a-SiO₂ with an OH site density of 4.1 sites/nm², reaction O-H* + AlCl3 → O-AlCl2* + HCl at a full inhibitor layer of (dimethylamino)trimethylsilane (bound by SiMe3(NMe2) + H* → SiC3H9* + C2H7N; 2.8 per nm²), 1.45 nm² cell, gas at 10 Pa
functional: transition-state theory on rev-vdW-DF2//r2SCAN+rVV10
remark: not checked against measurements; one patch of a glass that a learned potential made; the slab has a lower form; with estimated vibrations
log10 of the rate constant from the adsorbed state in s⁻¹ at 250 °C: 0.3

clean Ru(0001), reaction HfCl4 → HfCl3* + Cl* at a full inhibitor layer of CF3COOH (bound by CF3COOH → C2O2F3* + ½ H2; 6.3 per nm²), 1.57 nm² cell, gas at 10 Pa
functional: transition-state theory on rev-vdW-DF2//r2SCAN+rVV10
remark: not checked against measurements; the inhibitors move aside, over an unknown barrier; with estimated vibrations
log10 of the rate constant from the adsorbed state in s⁻¹ at 250 °C: -12.7

amorphous WO₃ slab with a surface OH density of 4.1 per nm², modeling the native oxide on tungsten, reaction HfCp(OMe)3 → Hf(C5H5)(OMe)2* + OMe* (HfCp(OMe)3 = (cyclopentadienyl)trimethoxohafnium), 1.46 nm² cell, gas at 10 Pa
functional: transition-state theory on HSE06-D3(BJ)//r2SCAN+rVV10
remark: r2SCAN+rVV10 missed its lab check on sticking probabilities; a lower path may exist; a structure isn't fully relaxed; one patch of a glass that a learned potential made; other bonds change too; the adsorbed molecule has a nearly broken bond; with estimated vibrations
log10 of the rate constant from the adsorbed state in s⁻¹ at 250 °C: 9.4

amorphous HfO2 with 6.7 OH per nm², reaction O-[C3H7Cl2Si]* + HfCp(NMe2)3 → O-Hf(C5H5)(NMe2)2* + [C3H7Cl2Si]NMe2 (HfCp(NMe2)3 = (cyclopentadienyl)tris(dimethylamido)hafnium) at a full inhibitor layer of trichloro(propyl)silane (bound by Si(nPr)Cl3 + H* → SiC3H7Cl2* + HCl; 2.5 per nm²), 1.19 nm² cell, gas at 10 Pa
functional: transition-state theory on HSE06-D3(BJ)//r2SCAN+rVV10
remark: not checked against measurements; from a constrained structure, not a true saddle; one patch of a glass that a learned potential made; with estimated vibrations
log10 of the rate constant from the adsorbed state in s⁻¹ at 250 °C: -28.6

amorphous Si₃N₄ with 4.3 NH₂ and 4.3 NH per 100 Å² of surface, reaction [C4H8O]* + Ru(tmm)(CO)3 → [C4H8O]Ru(tmm)(CO)2* + CO (Ru(tmm)(CO)3 = tricarbonyl(trimethylenemethane)ruthenium) at a full inhibitor layer of butanal (bound by butanal → C4H8O*; 0.9 per nm²), 1.16 nm² cell, gas at 10 Pa
functional: transition-state theory on ωB97M-V//r2SCAN+rVV10
remark: not checked against measurements; a spectator ligand has slipped on or left its metal; its edge-sharing tetrahedra may be unusually reactive; one patch of a glass that a learned potential made; the slab has a lower form; with estimated vibrations
log10 of the rate constant from the adsorbed state in s⁻¹ at 250 °C: -14.6

a-Al₂O₃ with an OH site density of 7.2 sites/nm², reaction O-[C3H9Si]* + WCl5 → O-WCl4* + [C3H9Si]Cl at a full inhibitor layer of (dimethylamino)trimethylsilane (bound by SiMe3(NMe2) + H* → SiC3H9* + C2H7N; 2.7 per nm²), 1.11 nm² cell, gas at 10 Pa
functional: transition-state theory on optB88-vdW//r2SCAN+rVV10
remark: not checked against measurements; one patch of a glass that a learned potential made; the slab has a lower form; with estimated vibrations
log10 of the rate constant from the adsorbed state in s⁻¹ at 400 °C: 1.1

clean W(110), reaction [CH3S]* + Hf(NMe2)4 → NMe2* + [CH3S]Hf(NMe2)3 (Hf(NMe2)4 = tetrakis(dimethylamido)hafnium) at a full inhibitor layer of methanethiol (bound by MeSH → CH3S* + ½ H2; 8.1 per nm²), 1.48 nm² cell, gas at 10 Pa
functional: transition-state theory on optB88-vdW//r2SCAN+rVV10
remark: not checked against measurements; from a constrained structure, not a true saddle; with estimated vibrations
log10 of the rate constant from the adsorbed state in s⁻¹ at 250 °C: -40.5

hydroxylated monoclinic ZrO2(-111), with 4.5 bridging OH per nm², reaction MoCp2H2 → MoH(C5H5)2* + H* (MoCp2H2 = bis(cyclopentadienyl)dihydridomolybdenum), 1.33 nm² cell, gas at 10 Pa
functional: transition-state theory on rev-vdW-DF2//r2SCAN+rVV10
remark: this method missed its lab check on sticking probabilities; includes a rearrangement of the surface; with estimated vibrations
log10 of the rate constant from the adsorbed state in s⁻¹ at 250 °C: -8.7

clean Cu(111), reaction HfCp(NMe2)3 → C11H22HfN3* + H* (by C-H scission; HfCp(NMe2)3 = (cyclopentadienyl)tris(dimethylamido)hafnium) at a full inhibitor layer of aniline (bound by aniline → C6H6N* + ½ H2; 5.4 per nm²), 1.48 nm² cell, gas at 10 Pa
functional: transition-state theory on rev-vdW-DF2//r2SCAN+rVV10
remark: not checked against measurements; a surface atom is drawn up, over an unknown barrier; from a constrained structure, not a true saddle; with estimated vibrations
log10 of the rate constant from the adsorbed state in s⁻¹ at 250 °C: -15.6

a-TiO₂ with an OH site density of 4.1 sites/nm², reaction [C5H7O2]* + HfCl4 → Cl* + [C5H7O2]HfCl3* at a full inhibitor layer of acetylacetone (enol) (bound by Hacac + OH* → C5H7O2* + H2O; 2.0 per nm²), 1.46 nm² cell, gas at 10 Pa
functional: transition-state theory on ωB97M-V//r2SCAN+rVV10
remark: not checked against measurements; a higher saddle may lie on the way; one patch of a glass that a learned potential made; with estimated vibrations
log10 of the rate constant from the adsorbed state in s⁻¹ at 250 °C: 0.7

Si0.5Ge0.5(100)-(2×1), with one H on each dimer atom, reaction Si-H* + SiH2Cl2 → Si-Cl* + SiH3Cl, 1.22 nm² cell, gas at 10 Pa
functional: transition-state theory on HSE06-D3(BJ)//r2SCAN+rVV10
remark: r2SCAN+rVV10 missed its lab check on sticking probabilities; one random arrangement of the alloy; with estimated vibrations
log10 of the rate constant from the adsorbed state in s⁻¹ at 250 °C: -1.6

MoO₂Cl₂-reacted AlN(0001) (N-H* → N-MoO₂Cl*, HCl byproduct) with an initial termination of NH₂ on 3/4 and NH₃ on 1/4 of the top Al sites, reaction MoO2Cl* + H2 → MoHOCl(OH)*, 1.00 nm² cell, gas at 10 Pa
functional: transition-state theory on rev-vdW-DF2//r2SCAN+rVV10
remark: not checked against measurements; the polar slab has an unscreened field; the precursor's own reaction is doubtful; the reference surface relaxed to a lower form; with estimated vibrations
log10 of the rate constant from the adsorbed state in s⁻¹ at 250 °C: -6.4

amorphous Si2N2O with 1.7 NH2, 3.4 OH and 3.4 NH per nm², reaction N-H* + MoF6 → N-MoF5* + HF, 1.18 nm² cell, gas at 10 Pa
functional: transition-state theory on HSE06-D3(BJ)//r2SCAN+rVV10
remark: r2SCAN+rVV10 missed its lab check on sticking probabilities; includes a surface proton's move; its edge-sharing tetrahedra may be unusually reactive; one patch of a glass that a learned potential made; the slab has a lower form; with estimated vibrations
log10 of the rate constant from the adsorbed state in s⁻¹ at 250 °C: 3.0

H-capped silicon (100)-(2×1) surface, one H on each atom of the dimers, reaction Si-H* + SiH3(NSi2H6) → Si-NSi2H6* + SiH4, 1.18 nm² cell, gas at 10 Pa
functional: transition-state theory on HSE06-D3(BJ)//r2SCAN+rVV10
remark: r2SCAN+rVV10 missed its lab check on sticking probabilities; the saddle covers only part of the step; with estimated vibrations
log10 of the rate constant from the adsorbed state in s⁻¹ at 250 °C: -3.8

clean Pt(111), reaction HfCp2Me2 → Hf(C5H5)Me2* + C5H5* (HfCp2Me2 = bis(cyclopentadienyl)dimethylhafnium), 1.07 nm² cell, gas at 10 Pa
functional: transition-state theory on rev-vdW-DF2//r2SCAN+rVV10
remark: this method missed its lab check on sticking probabilities; a higher saddle may lie on the way; a lower, reacted state exists; its electronic state is in doubt
log10 of the rate constant from the adsorbed state in s⁻¹ at 250 °C: 11.9

clean Mo(110), reaction [C4H4N]* + MoCl5 → Cl* + [C4H4N]MoCl4* at a full inhibitor layer of pyrrole (bound by pyrrole → C4H4N* + ½ H2; 4.6 per nm²), 1.54 nm² cell, gas at 10 Pa
functional: transition-state theory on optB88-vdW//r2SCAN+rVV10
remark: not checked against measurements; an unconfirmed saddle; each molecule is taken to wait as the bound ion; the adsorbed precursor is ionized, so this holds only at about one per cell; with estimated vibrations
log10 of the rate constant from the adsorbed state in s⁻¹ at 400 °C: 0.4

Cu₂O(100) surface bearing 5.6 bridging OH groups per nm², representing the native oxide of copper, reaction Hf(NMe2)4 → Hf(NMe2)3* + NMe2* (Hf(NMe2)4 = tetrakis(dimethylamido)hafnium) at a full inhibitor layer of aniline (bound by aniline + OH* → C6H6N* + H2O; 4.2 per nm²), 1.43 nm² cell, gas at 10 Pa
functional: transition-state theory on HSE06-D3(BJ)//r2SCAN+rVV10
remark: not checked against measurements; from a constrained structure, not a true saddle; with estimated vibrations
log10 of the rate constant from the adsorbed state in s⁻¹ at 250 °C: -47.3

bare TiN(100) slab, reaction triazole → C2H3N3* (with its ring open; triazole = 1,2,4-triazole), 1.16 nm² cell, gas at 10 Pa
functional: transition-state theory on rev-vdW-DF2//r2SCAN+rVV10
remark: this method missed its lab check on sticking probabilities; with estimated vibrations
log10 of the rate constant from the adsorbed state in s⁻¹ at 250 °C: 1.5